Computed values

Crystal & Space group & System & Method & Remark & Result \\
\hline
TlTmTe2 & R-3m & (10-14) surface, ending in Te over TlTm & r²SCAN+rVV10 & - & outer atoms move out from slab middle (Te) 0.04 Å \\
Zr2WSi2 & P4/mbm, No. 127 & (100)-oriented surface, terminated by a half layer of W over Si & DFT (r2SCAN) & - & surface energy 2.51 J/m² \\
T2-MgAl2C2 & - & (10-10)-oriented surface, terminated by a half layer of Mg over AlC & DFT (r2SCAN) & - & calculated gap at face 1.38 eV \\
Ca5Zn2In & I4/mcm, No. 140 & (101)-oriented surface, terminated by a half layer of Ca over Ca and Zn & DFT (r2SCAN) & - & work function 2.75 eV \\
zirconium dioxide (ZrO2) & P4_2/nmc, No. 137 & substitutional F impurity at the O site & DD-RSH-CAM & further charges may be stable & transition level above valence band (+1/-1) 6.20 eV; transition level below conduction band (+1/-1) 0.45 eV \\
Y3Ni2In3 & P-62m, No. 189 & (10-10)-oriented surface, terminated by a half layer of YIn over In & DFT (r2SCAN) & - & outer atoms move out from slab middle (Y) -0.26 Å; outer atoms move out from slab middle (In) -0.04 Å \\
Lu2WO6 & P2_12_12_1, No. 19 & interstitial H atom & hybrid DFT (HSE06) & - & transition level above valence band (+1/0) 3.89 eV; transition level below conduction band (+1/0) 1.08 eV; transition level above valence band (0/-1) 4.76 eV; transition level below conduction band (0/-1) 0.20 eV \\
Rb3Sb2Br9 & P-3m1, No. 164 & (10-10)-oriented surface, terminated by 2 Br over RbSbBr, 2 Br and RbSbBr, from the bulk band edges & r²SCAN+rVV10 & - & ionization potential 5.49 eV \\
chalcopyrite cadmium silicon arsenide & I-42d, No. 122 & neutral vacancy on the As sublattice, As-rich & DFT (r2SCAN) & - & defect formation energy 2.68 eV \\
InGaZnO4 & P2/m & Mg on Zn's site next to Sn on In's site, an ordered alloy & DFT (r2SCAN) & - & binding energy (positive if they attract) (Mg_Zn(0) + Sn_In(+1) → Mg_Zn–Sn_In(+1)) 0.01 eV \\
zincblende SiGe & - & substitutional C impurity at the Si site paired with a substitutional P impurity at the Ge site, an ordered alloy & DFT (r2SCAN) & C_Si–P_Ge(+1) can rearrange into a lower defect; C_Si–P_Ge(0) can rearrange into a lower defect & transition level above valence band (+1/0) 0.29 eV \\
Y8Ge3AsTe4 & R-3m, No. 166 & (10-11)-oriented surface, terminated by 2 Y over Ge2Te2 & r²SCAN+rVV10 & - & work function 2.07 eV \\